Simulation summary

monoclinic AgAuS [C2/m]
functional: r2SCAN+rVV10
elastic shear modulus: 9 GPa
modulus of elasticity: 25 GPa

orthorhombic HgO [Pnma]
functional: GGA-PBE
volumetric mass density: 9.60 g/cm³
decomposition energy (negative if stable): -316 meV atom⁻¹
atomization energy per atom: 1.96 eV atom⁻¹
measured: density 11.23 g/cm³ (montroydite, specific gravity), cohesive energy 401.32 kJ/mol (enthalpy of atomisation at 298.15 K)

CsCl-type TlI [Pm-3m]
functional: an optimally tuned hybrid (PBE-based, with a spin-orbit correction)
calculated difference between the minimum direct gap and the fundamental gap with the optimally tuned hybrid functional: 0.96 eV

GdCo2Ni4Si4 [Amm2]
functional: r²SCAN
calculated band gap: 0.0 eV

Ba2NdMoO6 [I4/m]
functional: GGA-PBE
remark: 4f moments left out
net magnetic moment μ: 0.0 μ_B/atom

Ti4P3 [I-43d]
functional: GGA-PBE
net magnetic moment μ: 0.0 μ_B/atom

NdMnReO6 [P21]
functional: r²SCAN
volumetric mass density: 6.83 g/cm³
decomposition energy (negative if stable): 26 meV atom⁻¹

LiSbF6 [R-3]
functional: GGA-PBE
volumetric mass density: 3.43 g/cm³
decomposition energy (negative if stable): -134 meV atom⁻¹
atomization energy per atom: 3.91 eV atom⁻¹